Calculated properties

Formula & Case & Theory & Remark & Most stable defect charge state with the Fermi energy at the valence-band maximum of GaN [e] & q (E$_{F}$ at GaN CBM) [e] \\
\hline
interstitial H near the interface of SiO2 on GaN(1-100) & 5.7 Å into the GaN from interface 1, bonded to 1 Ga + 1 N at charge +1, bonded to 3 Ga at charge -1 & TASK & one site in one model; shallow levels aren't counted & 1 & -1 \\
N vacancy in the interfacial region of pseudomorphic Al$_{0.25}$Ga$_{0.75}$N on GaN(0001) & 4.2 Å into the GaN from interface 1 (Ga-face (0001) GaN against Al$_{0.25}$Ga$_{0.75}$N), site bonded to 4 Ga & TASK & one site in one model; shallow levels aren't counted & 1 & -1 \\
interstitial hydrogen close to the interface between Al$_{2}$O$_{3}$ and GaN(0001) & 5.1 Å from interface 2 toward the GaN bulk, N-polar GaN(000$\bar{1}$) in contact with Al$_{2}$O$_{3}$, +1 charge state bonded to 1 N, -1 charge state bonded to 3 Ga & TASK & one site in one model; shallow levels aren't counted & 1 & -1 \\
an N vacancy near the interface of Si3N4 on the polar faces of GaN & 5.5 Å into the amorphous Si3N4 from interface 1, the Ga face, (0001), of GaN against Si3N4, at a site bonded to 3 Si & TASK & one site in one model; shallow levels aren't counted; includes a wider rearrangement of the stack; the defect moves or rebonds away from this site & 1 & -1 \\
an N dangling bond (backed by three Ga) near the interface of Al2SiO5 on GaN(0001) & 1.3 Å into the GaN from interface 2, the N face, (000-1), of GaN against Al2SiO5 & r2SCAN & one site in one model; shallow levels aren't counted & 0.00 & -1 \\